DFT results

Crystal & Space group & Case & Functional & Surface energy [J/m2] \\
\hline
Ag5Ga6O12 & I-4, no. 82 & (105) surface & DFT (r2SCAN) & 0.98 \\
Pd5Pb3 & C2/c & (110) surface & DFT (r2SCAN) & 0.86 \\
AcAsSe & Pnma, no. 62 & (001) surface & DFT (r2SCAN) & 0.46 \\
HfTaB3 & Cmcm, no. 63 & (131) surface & DFT (r2SCAN) & 3.10 \\
Pd2HfGa & P63/mmc, no. 194 & (11-22) surface & DFT (PBEsol) & 1.90 \\
MoN2 & P63/mmc, no. 194 & (10-12) surface & r²SCAN+rVV10 & 3.02 \\
CoAsS & P213, no. 198 & (100) surface, spin-unpolarized & r²SCAN+rVV10 & 1.44 \\
Tl2TiO3 & Pnma, no. 62 & (102) surface & r²SCAN+rVV10 & 0.45 \\
Mn2Rh3Sb & P-3m1, no. 164 & (10-12) surface & DFT (r2SCAN) & 1.63 \\
Cd14TiTe16 & P-42m, no. 111 & (110) surface & DFT (r2SCAN) & 0.31 \\
double perovskite Sr2CaTeO6 & - & (001) surface & DFT (r2SCAN) & 1.24 \\
Gd7AlV8O32 & Fmm2, no. 42 & (010) surface & DFT (r2SCAN) & 0.55 \\
BaPtAl & R-3m & (0001) surface & r²SCAN+rVV10 & 0.29 \\
CsPt2Ge2 & Fmmm, no. 69 & (001) surface & DFT (r2SCAN) & 0.29 \\
CaCu2Se2 & P-3m1, no. 164 & (01-12) surface & DFT (r2SCAN) & 0.37 \\
Zr4BN & Cmmm & (130) surface & DFT (r2SCAN) & 1.74 \\
Sr3Zn3Te2O12 & Ia-3d, no. 230 & (110) surface & r²SCAN+rVV10 & 2.07 \\
LiSr3AlSb2Se2 & P21/c, no. 14 & (012) surface & r²SCAN+rVV10 & 0.73 \\
K3Al5Te8 & C2, no. 5 & (130) surface & r²SCAN+rVV10 & 0.38 \\
HfTi2O3 & P-62m, no. 189 & (10-10) surface & DFT (r2SCAN) & 1.83 \\
Li8Al & I4/mmm, no. 139 & (100) surface & DFT (r2SCAN) & 0.57 \\
CsSc2ThTe2 & Amm2, no. 38 & (001) surface & DFT (r2SCAN) & 0.15 \\
CrAsO3 & Pnma & (001) surface & r²SCAN+U & 0.42 \\
Ni4GeSi & P21/m & (100) surface, no spin & DFT (r2SCAN) & 1.60 \\